Calculated properties

## potassium tin arsenide KSnAs (P63mc, No. 186)
r2SCAN+rVV10 results
phonon free energy at 50 K: 22 meV atom⁻¹
phonon free energy at 100 K: 15 meV atom⁻¹
phonon free energy at 200 K: -11 meV atom⁻¹
phonon free energy at 298 K: -49 meV atom⁻¹
phonon free energy at 600 K: -209 meV atom⁻¹
phonon free energy at 1000 K: -480 meV atom⁻¹

## ZrNH3F4 (P-1, No. 2)
r2SCAN+rVV10 results
phonon free energy at 50 K: 151 meV atom⁻¹
phonon free energy at 100 K: 150 meV atom⁻¹
phonon free energy at 200 K: 142 meV atom⁻¹
phonon free energy at 298 K: 129 meV atom⁻¹
phonon free energy at 600 K: 57 meV atom⁻¹
phonon free energy at 1000 K: -83 meV atom⁻¹

## SrAs (P-62m)
r2SCAN+rVV10 results
phonon free energy at 50 K: 23 meV atom⁻¹
phonon free energy at 100 K: 18 meV atom⁻¹
phonon free energy at 200 K: -6 meV atom⁻¹
phonon free energy at 298 K: -42 meV atom⁻¹
phonon free energy at 600 K: -195 meV atom⁻¹
phonon free energy at 1000 K: -458 meV atom⁻¹

## calcium lanthanum niobium oxide Ca2LaNbO6 (Pc, No. 7)
DFT (r2SCAN) results
phonon free energy at 50 K: 58 meV atom⁻¹
phonon free energy at 100 K: 56 meV atom⁻¹
phonon free energy at 200 K: 46 meV atom⁻¹
phonon free energy at 298 K: 27 meV atom⁻¹
phonon free energy at 600 K: -68 meV atom⁻¹
phonon free energy at 1000 K: -250 meV atom⁻¹

## ScSiSe3 (R-3, No. 148)
r2SCAN+rVV10 results
phonon free energy at 50 K: 37 meV atom⁻¹
phonon free energy at 100 K: 33 meV atom⁻¹
phonon free energy at 200 K: 15 meV atom⁻¹
phonon free energy at 298 K: -13 meV atom⁻¹
phonon free energy at 600 K: -141 meV atom⁻¹
phonon free energy at 1000 K: -369 meV atom⁻¹

## Mg-Ag-Zn compound MgAg2Zn (Fm-3m, No. 225)
DFT (r2SCAN) results
phonon free energy at 50 K: 23 meV atom⁻¹
phonon free energy at 100 K: 17 meV atom⁻¹
phonon free energy at 200 K: -8 meV atom⁻¹
phonon free energy at 298 K: -45 meV atom⁻¹
phonon free energy at 600 K: -202 meV atom⁻¹
phonon free energy at 1000 K: -470 meV atom⁻¹

## cesium thulium zinc telluride CsTmZnTe3 (Cmcm, No. 63)
r2SCAN+rVV10 results
phonon free energy at 50 K: 16 meV atom⁻¹
phonon free energy at 100 K: 8 meV atom⁻¹
phonon free energy at 200 K: -24 meV atom⁻¹
phonon free energy at 298 K: -68 meV atom⁻¹
phonon free energy at 600 K: -246 meV atom⁻¹
phonon free energy at 1000 K: -543 meV atom⁻¹

## gold indium selenide AuIn5Se8 (F-43m, No. 216)
r2SCAN+rVV10 results
phonon free energy at 50 K: 22 meV atom⁻¹
phonon free energy at 100 K: 15 meV atom⁻¹
phonon free energy at 200 K: -12 meV atom⁻¹
phonon free energy at 298 K: -50 meV atom⁻¹
phonon free energy at 600 K: -212 meV atom⁻¹
phonon free energy at 1000 K: -486 meV atom⁻¹

## yttrium nickel germanide YNiGe3 (Cmmm, No. 65)
DFT (r2SCAN) results
phonon free energy at 50 K: 31 meV atom⁻¹
phonon free energy at 100 K: 27 meV atom⁻¹
phonon free energy at 200 K: 9 meV atom⁻¹
phonon free energy at 298 K: -21 meV atom⁻¹
phonon free energy at 600 K: -155 meV atom⁻¹
phonon free energy at 1000 K: -391 meV atom⁻¹

## barium iron niobium oxide Ba3Fe2NbO9 (P-3m1, No. 164)
r2SCAN+U results
phonon free energy at 50 K: 52 meV atom⁻¹
phonon free energy at 100 K: 50 meV atom⁻¹
phonon free energy at 200 K: 39 meV atom⁻¹
phonon free energy at 298 K: 20 meV atom⁻¹
phonon free energy at 600 K: -79 meV atom⁻¹
phonon free energy at 1000 K: -268 meV atom⁻¹

## barium manganese oxide Ba3Mn2O6 (I4/mmm, No. 139)
r2SCAN+U results
phonon free energy at 50 K: 46 meV atom⁻¹
phonon free energy at 100 K: 43 meV atom⁻¹
phonon free energy at 200 K: 31 meV atom⁻¹
phonon free energy at 298 K: 8 meV atom⁻¹
phonon free energy at 600 K: -100 meV atom⁻¹
phonon free energy at 1000 K: -302 meV atom⁻¹

## ytterbium ruthenium hydride Yb2RuH6 (Fm-3m, No. 225)
DFT (r2SCAN) results
phonon free energy at 50 K: 136 meV atom⁻¹
phonon free energy at 100 K: 134 meV atom⁻¹
phonon free energy at 200 K: 125 meV atom⁻¹
phonon free energy at 298 K: 111 meV atom⁻¹
phonon free energy at 600 K: 42 meV atom⁻¹
phonon free energy at 1000 K: -92 meV atom⁻¹

## zinc indium gallium selenide ZnInGaSe4 (I-4, No. 82)
r2SCAN+rVV10 results
phonon free energy at 50 K: 27 meV atom⁻¹
phonon free energy at 100 K: 22 meV atom⁻¹
phonon free energy at 200 K: 0.0 meV atom⁻¹
phonon free energy at 298 K: -34 meV atom⁻¹
phonon free energy at 600 K: -179 meV atom⁻¹
phonon free energy at 1000 K: -432 meV atom⁻¹

## Fe-Co compound Fe15Co (Pm-3m, No. 221)
DFT (r2SCAN) results
phonon free energy at 50 K: 41 meV atom⁻¹
phonon free energy at 100 K: 39 meV atom⁻¹
phonon free energy at 200 K: 27 meV atom⁻¹
phonon free energy at 298 K: 5 meV atom⁻¹
phonon free energy at 600 K: -104 meV atom⁻¹
phonon free energy at 1000 K: -308 meV atom⁻¹

## RbW3Cl9 (P-3)
r2SCAN+U results
phonon free energy at 50 K: 31 meV atom⁻¹
phonon free energy at 100 K: 26 meV atom⁻¹
phonon free energy at 200 K: 4 meV atom⁻¹
phonon free energy at 298 K: -29 meV atom⁻¹
phonon free energy at 600 K: -170 meV atom⁻¹
phonon free energy at 1000 K: -418 meV atom⁻¹

## BaY2NiO5 (Immm)
r2SCAN+U results
phonon free energy at 50 K: 53 meV atom⁻¹
phonon free energy at 100 K: 51 meV atom⁻¹
phonon free energy at 200 K: 39 meV atom⁻¹
phonon free energy at 298 K: 19 meV atom⁻¹
phonon free energy at 600 K: -83 meV atom⁻¹
phonon free energy at 1000 K: -274 meV atom⁻¹

## La2Ta3O8S2 (Pnnm)
DFT (r2SCAN) results
phonon free energy at 50 K: 59 meV atom⁻¹
phonon free energy at 100 K: 57 meV atom⁻¹
phonon free energy at 200 K: 46 meV atom⁻¹
phonon free energy at 298 K: 26 meV atom⁻¹
phonon free energy at 600 K: -71 meV atom⁻¹
phonon free energy at 1000 K: -256 meV atom⁻¹

## gadolinium yttrium oxide Gd3YO6 (R-3, No. 148)
DFT (r2SCAN) results
phonon free energy at 50 K: 55 meV atom⁻¹
phonon free energy at 100 K: 53 meV atom⁻¹
phonon free energy at 200 K: 42 meV atom⁻¹
phonon free energy at 298 K: 22 meV atom⁻¹
phonon free energy at 600 K: -75 meV atom⁻¹
phonon free energy at 1000 K: -262 meV atom⁻¹

## Li2C2N8·2H2O (P-1, No. 2)
r2SCAN+rVV10 results
phonon free energy at 50 K: 166 meV atom⁻¹
phonon free energy at 100 K: 165 meV atom⁻¹
phonon free energy at 200 K: 160 meV atom⁻¹
phonon free energy at 298 K: 150 meV atom⁻¹
phonon free energy at 600 K: 98 meV atom⁻¹
phonon free energy at 1000 K: -13 meV atom⁻¹

## C3H5Cl3MnN2 (C2/c, No. 15)
r2SCAN+rVV10 results
phonon free energy at 50 K: 172 meV atom⁻¹
phonon free energy at 100 K: 169 meV atom⁻¹
phonon free energy at 200 K: 159 meV atom⁻¹
phonon free energy at 298 K: 144 meV atom⁻¹
phonon free energy at 600 K: 72 meV atom⁻¹
phonon free energy at 1000 K: -64 meV atom⁻¹

## RbCrCl3 (P-1)
r2SCAN+U+rVV10 results
phonon free energy at 50 K: 26 meV atom⁻¹
phonon free energy at 100 K: 20 meV atom⁻¹
phonon free energy at 200 K: -5 meV atom⁻¹
phonon free energy at 298 K: -41 meV atom⁻¹
phonon free energy at 600 K: -193 meV atom⁻¹
phonon free energy at 1000 K: -455 meV atom⁻¹

## lithium manganese oxide LiMn4O8 (P212121, No. 19)
r2SCAN+U results
phonon free energy at 50 K: 79 meV atom⁻¹
phonon free energy at 100 K: 78 meV atom⁻¹
phonon free energy at 200 K: 73 meV atom⁻¹
phonon free energy at 298 K: 62 meV atom⁻¹
phonon free energy at 600 K: -5 meV atom⁻¹
phonon free energy at 1000 K: -149 meV atom⁻¹

## BaC2 (barium carbide) (C2/c, No. 15)
DFT (r2SCAN) results
phonon free energy at 50 K: 64 meV atom⁻¹
phonon free energy at 100 K: 59 meV atom⁻¹
phonon free energy at 200 K: 40 meV atom⁻¹
phonon free energy at 298 K: 10 meV atom⁻¹
phonon free energy at 600 K: -118 meV atom⁻¹
phonon free energy at 1000 K: -344 meV atom⁻¹

## Sr2NiMoO6 (I4/m)
r2SCAN+U results
phonon free energy at 50 K: 60 meV atom⁻¹
phonon free energy at 100 K: 58 meV atom⁻¹
phonon free energy at 200 K: 47 meV atom⁻¹
phonon free energy at 298 K: 27 meV atom⁻¹
phonon free energy at 600 K: -69 meV atom⁻¹
phonon free energy at 1000 K: -252 meV atom⁻¹